DFT results

Pd14ZnAl in P4/mmm
functional: DFT (r2SCAN)
mean Bader basin volume (Pd): 15.5 Å³
mean Bader basin volume (Zn): 10.9 Å³
mean Bader basin volume (Al): 6.7 Å³

NaLi2BP2O8 in P-1
functional: hybrid DFT (HSE06)
theoretical least direct gap: 7.93 eV
theoretical band gap with spin-orbit coupling: 7.93 eV

InUCl4 in C2/c
functional: r²SCAN+U
effective density of valence states at 300 K: 3.2e+20 per cm³
distance to the next valence band of its spin: 0.00 eV
distance to the valence top of the other spin: 1.58 eV

Zr3Cu4Ga2 in C2/m
functional: DFT (r2SCAN)
field gradient Vzz (Ga): 6.80 ×10²¹ V/m²
field gradient's asymmetry (Ga): 0.09
quadrupole coupling size (Ga): 28.1 MHz
highest NQR line (Ga): 14.1 MHz

La2Ni4InGa in P-3m1
functional: DFT (r2SCAN)
reflectance (450 nm): 44 %
reflectance (550 nm): 54 %
reflectance (633 nm): 57 %
reflectance (650 nm): 56 %

Mn3Al2B2 in Cmmm
functional: DFT (r2SCAN)
nearest neighbours (B–B): 1.75 Å
nearest neighbours (Mn–B): 2.24 Å
nearest neighbours (Al–B): 2.30 Å
nearest neighbours (Mn–Al): 2.59 Å

ZrFeAl4 in Pmma
functional: DFT (r2SCAN)
plasma frequency: 2.39 eV
rms Fermi velocity: 3.12 ×10⁵ m/s
resistivity times mean free path: 29.3 ×10⁻¹⁶ Ω m²
lowest plasma frequency: 1.69 eV
highest plasma frequency: 2.76 eV
resistivity times mean free path along best axis: 23.4 ×10⁻¹⁶ Ω m²

K2Ce(PO4)2 in I41/amd
functional: DFT (r2SCAN)
electrons per atom (filled shells, P 3p): 1.0
band centre from the valence band top (filled shells, P 3p): -4.63 eV
electrons per atom (filled shells, O 2p): 4.9
band centre from the valence band top (filled shells, O 2p): -2.36 eV

yttrium(III) telluride in P-1
functional: r²SCAN + spin-orbit coupling
r2SCAN gap with the coupling: 0.79 eV

ScIrAl5 in P4/mmm
functional: DFT (r2SCAN)
resistivity times mean free path along worst axis: 25.9 ×10⁻¹⁶ Ω m²

BaCa2(AsO4)2 in R-3
functional: DFT (r2SCAN)
electrons per atom (filled shells, O 2p): 5.1
band centre from the valence band top (filled shells, O 2p): -1.80 eV

ZrN2I4 in P-1
functional: r²SCAN+rVV10
energy above hull: 53 meV/atom
cohesive energy: 3.77 eV/atom
density: 4.23 g/cm³
formation energy with spin-orbit coupling: -0.707 eV/atom